First-principles data

B3LYP-D4/C-PCM predicts that the TS for cleavage of the Zr-O bond of the ZrO2 cluster model Zr(OH)3-OZr(OH)3 by acid hydrolysis with aqueous H3O⁺ (no further explicit waters, etchant at 1 mol/L, hydrolysis; at this point: Zr-O breaks) has a Zr-O distance (bond to the leaving group) of 3.348 Å and a magnitude of the imaginary frequency of 92 cm-1. DFT-r2SCAN gives a silver atom occupying a cadmium lattice site adjacent to an indium atom occupying a cadmium lattice site (Ag_{Cd}–In_{Cd}) in CdTe (charge 0, atom: Ag with 4 Te at 2.78 to 2.82 Å, part of the defect) a Bader charge of Ag (ground state) of 0.14 e. HISS predicts that a vacancy of Si next to interstitial F in 4H-SiC [P63mc] (on the quasi-cubic site of Si, net spin 1 μB at charge -2 and 0 μB at charge -3) has a mass-weighted displacement ΔQ between the charge states (-2/-3) of 1.26 amu^½ Å and a largest displacement of an atom between the charge states (-2/-3) of 0.22 Å. rev-vdW-DF2 predicts that the reaction Al(N(CH3)2)3* + NiCl2* → Al(N(CH3)2)3Cl* + NiCl* on Al-terminated NiAl(100) (remark: close to its periodic image, so may depend on the cell's size) has a Ni-Cl distance in the transition state (breaking bond) of 4.28 Å, a Al-Cl distance in the transition state (forming bond) of 2.54 Å, a magnitude of the transition state's imaginary frequency (rigid slab) of 38 cm-1, a net Bader charge on the adsorbate in the transition state of -3.45 e and a zero-point correction to the forward barrier of 0.02 eV. DFT-r2SCAN gives an In atom (bonded to 5 O at 2.07 to 2.18 Å) in amorphous In-Ga oxide (In:Ga = 3:1) (defect-free, quenched sample 8) (remark: such values missed their lab check, which had only other elements; a learned potential made the glass) a quadrupole coupling C_Q of ¹¹⁵In of -187 MHz and a field-gradient asymmetry η of 0.30. DFT-r2SCAN gives an O atom (bonded to 2 Ga and 2 Zn; 2.46 Å from the defect) at an O vacancy holding two H (charge 0; as two H on metals; the missing O was bonded to 3 Ga and 1 Zn; nearest metals Ga at 1.7 Å, Ga at 2.0 Å, Ga at 2.4 Å, Zn at 2.7 Å and Ga at 3.5 Å) in amorphous In-Ga-Zn oxide (In:Ga:Zn = 1:4:1) (remark: not checked against measurements; a learned potential made the glass; with the core hole its sign may differ) an initial-state O 1s binding-energy shift (relative to its element's mean in the defect-free film) of -0.21 eV and an initial-state O 1s binding-energy shift (relative to the same atom without the defect) of -0.73 eV. B3LYP-D4/C-PCM predicts that the second transition state in the aqueous cleavage of the Si-O bond of Si(OH)2F-OH by HF with HCl (3 further explicit waters, etchant at 1 mol/L, its parts already together, associative path; at this point: H transfer) has a Si-O distance (bond to the leaving group) of 1.732 Å and a magnitude of the imaginary frequency of 401 cm-1. DFT-HSE06 gives an argon interstitial (Ar_{i}) in rhombohedral Bi2Se3 [R-3m] (remark: the carriers may be the host's own; a charge may not be stable; a lower state may be missing; the guest may have taken a host atom's site; spin-orbit coupling matters here, and is left out; this method missed its lab check) a transition level above valence band (+2/0) of 0.22 eV and a transition level below conduction band (+2/0) of 0.61 eV. DFT-HSE06 gives H_i near the a-HfO2/a-SiO2 interface (1.8 Å into the amorphous HfO2 from interface 1, bonded to 1 O at charge +1, bonded to 2 Hf at charge -1) (remark: one site in one model; its depth differs with its charge) a net spin moment (charge state +1) of 0.00 μB, a length of the H atom's shortest bond, to O (charge state +1) of 0.964 Å and an intrinsic atomic orbital (IAO) charge of the H atom (charge state +1) of 0.43 e. RPBE//rev-vdW-DF2 gives RhCl(CO)2 adsorbed on Rh(211) with an Si precoverage of 3.7 nm⁻² (1.07 nm² cell) (remark: the same calculation in rev-vdW-DF2 missed its lab check on clean surfaces; a bond is so stretched that an adsorbate may be little more than its pieces; a ligand is bound by another atom than usual; an adsorbed state may be short-lived; it may split as it lands) an adsorption energy (negative if bound) of -2.84 eV. HSE06 ΔSCF on r2SCAN+rVV10 geometries predicts that an N atom (in a molecule with no bond to the surface; bonded to 2 C and Zr; one of 4 alike) of intact adsorbed Zr(NMe2)4 on (101)-oriented α-cristobalite SiO2 with surface concentrations of 2.4 × 10¹⁴ OSi(CH3)3/cm² and 2.4 × 10¹⁴ OH/cm² (coverage 0.61 per nm²) (remark: its lab check passed, but had no case like this; one of several forms of this termination) has a core-level N 1s binding energy (from the vacuum level of the adsorbate-free surface, calibrated to one measured line) of 402.06 eV. r2SCAN+rVV10 gives octafluorocyclobutane adsorbed on Si(111), with one Cl on each top Si atom (coverage 0.87 per nm², intact) a deformation energy of the surface of 0.00 eV, a deformation energy of the adsorbate of 0.00 eV, an interaction energy of the deformed adsorbate and surface of -0.27 eV and a nonlocal dispersion term of the adsorption energy of -0.21 eV. DFT-r2SCAN predicts that an O atom (bonded to 4 In; 2.90 Å from the defect) at an O vacancy (charge +2; the missing O was bonded to 4 In; nearest metals In at 2.3 Å, In at 2.5 Å, In at 2.5 Å, In at 3.1 Å and In at 3.6 Å) in amorphous phase of In-Ga-Zn-O with 10:1:1 cation stoichiometry (remark: not checked against measurements; a learned potential made the glass; without the cell's charged background, about 0.2 eV higher per unit of positive charge; with the core hole its sign may differ) has an initial-state O 1s binding-energy shift (relative to its element's mean in the defect-free film) of 0.40 eV and an initial-state O 1s binding-energy shift (relative to the same atom without the defect) of 0.35 eV. DFT-r2SCAN predicts that an In atom (bonded to 6 O; 3.69 Å from the defect) at interstitial H (charge +1; as a hydroxyl; nearest metals Zn at 2.4 Å, In at 2.5 Å, Zn at 2.7 Å, In at 2.7 Å and Ga at 3.0 Å) in amorphous In-Ga-Zn oxide (In:Ga:Zn = 2:1:3) (remark: not checked against measurements; a learned potential made the glass; includes a lasting rearrangement of the glass; without the cell's charged background, about 0.2 eV higher per unit of positive charge; with the core hole its sign may differ) has an initial-state In 1s binding-energy shift (relative to its element's mean in the defect-free film) of -0.26 eV and an initial-state In 1s binding-energy shift (relative to the same atom without the defect) of 0.08 eV. harmonic transition-state theory on rev-vdW-DF2 gives the reaction Ir(CH2CHCH2)3* → Ir(CH2CHCH2)2* + CH2CHCH2* on Ir(111) precovered with 3.1 CH2CHCH2 per nm² (1.61 nm² cell) (remark: this method missed its lab check on clean surfaces' barriers; may be too fast, as any rise to the separated fragments isn't counted) a log10 of the forward rate constant in s⁻¹ (200 °C) of 8.4, a log10 of the forward rate constant in s⁻¹ (300 °C) of 9.3 and a log10 of the forward rate constant in s⁻¹ (400 °C) of 9.9. r2SCAN ΔSCF on r2SCAN+rVV10 geometries gives a Mo atom (in ClMoO2; bonded to 2 O and Cl, and to 2 O of the surface) of reacted MoO2Cl2 (split into ClMoO2 (on O and Y) and Cl (on Y)) on hydroxylated (111)-oriented slab of bixbyite Y2O3 with 3.1 bridged OH groups per nm² (coverage 0.52 per nm²) (remark: not checked against measurements; other products may be lower; less sure for a transition metal in a compound) an initial-state part of the Mo 3d5/2 shift (relative to Mo bonded to 2 O and 2 Cl in gaseous MoO2Cl2) of -1.88 eV. ωB97M-V with measured sublimation enthalpies and rev-vdW-DF2's formation energy of the solid gives the gas–solid reaction 1 MoF6(g) + 21/2 SiH2Cl2(g) → 1 MoSi2(s) + 3/2 SiF4(g) + 7 SiHCl3(g) + 7 H2(g) (remark: this method missed its lab check) a reaction enthalpy at 298 K of -10.68 eV. rev-vdW-DF2 on r2SCAN+rVV10 geometries gives one H2 molecule in GeSe in non-crystalline form (remark: not checked against measurements; a learned potential made the glass) a solution energy at the lowest site (from the free gas, negative if bound, median over 5 cells) of -0.01 eV. DD-r2SCAN gives a strontium atom occupying a gallium lattice site (Sr_{Ga}) in β-Ga2O3 [C2/m] (on the Ga site with 6 O neighbours at a mean 2.00 Å, net spin 1 μB at charge 0 and 0 μB at charge -1) (remark: the same atoms are lower as another defect; the host also self-traps holes; such values missed their lab check) a vertical emission energy if radiative (hole capture at charge -1) of 0.45 eV and a vertical photoionization energy (hole release from charge 0) of 3.03 eV. PBEsol on r2SCAN+rVV10 geometries gives CaTiO3 in the perovskite structure with 1 Nd and 1 Al substituting for Ca and Ti, respectively, per 8 f.u. (one quasi-random cell, stress-free, space group P1, pseudocubic axes a ≤ b ≤ c) (remark: not checked against measurements) a mean Born effective charge of Ti along a of 6.64 e, a mean Born effective charge of Ti along b of 6.66 e, a mean Born effective charge of Ti along c of 6.55 e, a mean Born effective charge of Al along a of 3.93 e, a mean Born effective charge of Al along b of 3.92 e and a mean Born effective charge of Al along c of 3.89 e. ωB97M-V/SMD//B3LYP-D4 with 12 explicit outer waters gives the aqueous half-reaction [TiF(OH)(H2O)4]²⁺ + H⁺ + e⁻ ⇌ [TiF(H2O)5]²⁺ (remark: the method's mean absolute error on like measurements is 0.19 V; a structure keeps a stray imaginary mode) a standard reduction potential vs SHE of 0.46 V. DFT-HSE06 predicts that an O vacancy with added S near the interface of amorphous Al2O3 on amorphous SiO2 (0.6 Å into the amorphous Al2O3 from interface 1) (remark: one site in one model; not checked against measurements) has a passivation reaction energy (negative if exothermic) exchanging atoms with orthorhombic S8 (Fermi level at mid-gap of amorphous Al2O3) of -1.27 eV and a passivation reaction energy (negative if exothermic) from H2S, releasing H2 (Fermi level at mid-gap of amorphous Al2O3) of -0.85 eV. HSE06 on r2SCAN geometries gives a Zn atom (neighbours O at 1.91, 1.97, 1.98 and 2.04 Å; nearest metal Zn at 2.77 Å; 3.56 Å from the defect) at interstitial H (charge +1; as a hydroxyl; nearest metals Ga at 2.5 Å, Zn at 2.6 Å, Zn at 2.7 Å, Ga at 2.8 Å and Zn at 3.0 Å) in amorphous GaZnO_x (Ga/Zn = 1/2) (remark: such values missed their lab check; a learned potential made the glass; includes a lasting rearrangement of the glass; the sign means little, as η is near 1) a quadrupole coupling C_Q of ⁶⁷Zn of -17.1 MHz and a field-gradient asymmetry η of 0.92. DD-r2SCAN predicts that a carbon atom occupying an aluminum lattice site adjacent to an oxygen-site vacancy (C_{Al}–V_{O}) in alpha-Al2O3 [R-3c] (net spin 1 μB at charge -2 and 0 μB at charge -3, in a metastable form at charge -2) (remark: it has rearranged away from the named sites; the same atoms are lower as another defect; one charge is never the lowest (negative U); a lower electronic state was found) has a transition level above valence band (-2/-3) of 3.81 eV and a transition level below conduction band (-2/-3) of 6.34 eV. DFT (LDA) predicts that Sn-alloyed polar Pca2₁ ZrO2 with Sn on 6.25% of cation sites ((001) film at 0% biaxial strain, one quasi-random Zr30Sn2O64 cell, single domain, axis 1 the long one and 3 along the polarization as counted from fluorite) (remark: not checked against measurements) has a piezoelectric constant e33 of -1.98 C/m², a piezoelectric constant e31 of -1.63 C/m², a piezoelectric constant e32 of -1.84 C/m², a piezoelectric constant e15 of -0.24 C/m² and a piezoelectric constant e24 of 0.69 C/m². DFT (LDA) predicts that (Zn, Zr) co-doped layered hexagonal GaN with 16.7% Zn and 16.7% Zr on the cation sites, layers held flat (clamped to the wurtzite phase's (0001) plane at +2% biaxial strain, one quasi-random Ga32Zn8Zr8N48 cell) (remark: not checked against measurements) has a lattice constant a of 3.303 Å and a lattice constant c of 4.793 Å. HSE06+D3(BJ) predicts that a non-bridging O bonded to one Hf near the a-HfO2/1L WS2 interface (2.0 Å into the amorphous HfO2 from interface 1) (remark: one site in one model; this method missed its lab check; includes rebonding) has a mass-weighted displacement ΔQ between the charge states (+1/-1) of 11.6 amu^½ Å. r2SCAN+rVV10 gives the reaction Ga(C2H5)3(g) + NH2* → NH(Ga(C2H5)2)* + C2H6(g) (exchange with a surface group; the two bonds swap partners) at a surface Al atom on otherwise unpassivated AlN(10-10) surface (a neighbouring N bears H, 1.23 nm² cell) (remark: crowded by its periodic images) a Ga-N distance at the transition state (a bond that the reaction forms) of 1.97 Å, a C-H distance at the transition state (a bond that the reaction forms) of 1.42 Å, a Ga-C distance at the transition state (a bond that the reaction breaks) of 2.28 Å, a N-H distance at the transition state (a bond that the reaction breaks) of 1.36 Å and a lower bound on the transition state's imaginary frequency of 1471 cm-1. rev-vdW-DF2 gives the reaction RhCl(CO)2* → Rh(CO)2* + Cl* on Si-terminated MnP-type RhSi(011) (axes b < a < c) precovered with 7.6 Cl per nm² (1.58 nm² cell) (remark: this method missed its lab check on clean surfaces' barriers; the layer rearranges into a higher form than its reference, and a lower one may exist; an adsorbed state may be short-lived) an activation barrier from the adsorbed reactant of 0.12 eV. DFT-r2SCAN predicts that an extra O atom in amorphous W39Si23N38 (in one cell, at the highest saddle of the easiest endless path, with nearby atoms Si 1.78, Si 1.89, W 2.44 Å away) (remark: a learned potential made the glass; no mode is imaginary here, as the unstable one also moves the host) has a vibrational frequency of O in the fixed host (lowest of three modes) of 310 cm⁻¹, a vibrational frequency of O in the fixed host (middle of three modes) of 394 cm⁻¹ and a vibrational frequency of O in the fixed host (highest of three modes) of 544 cm⁻¹. r2SCAN on HSE06 geometries predicts that arsenic on the gallium site adjacent to a boron atom occupying a gallium lattice site (As_{Ga}–B_{Ga}) in GaAs (charge +1, spin 1/2, about Cs symmetry, nucleus: Ga with 4 As at 2.45 to 2.49 Å, 5.72 Å from the atom with the most spin) has a net spin on the atom (in its Voronoi cell) of 0.023 electrons. ωB97X-D3(BJ) gives the gas-phase protolysis TiI4 + PH3 → Ti(PH2)I3 + HI a Ti-I distance (reacting bond in the first reactant) of 2.49 Å, a Ti-I Mayer bond order (reacting bond in the first reactant) of 1.33, a Hirshfeld charge on the Ti in the first reactant of 0.17 e, a H-P distance (reacting bond in the second reactant) of 1.42 Å and a H-P Mayer bond order (reacting bond in the second reactant) of 0.98.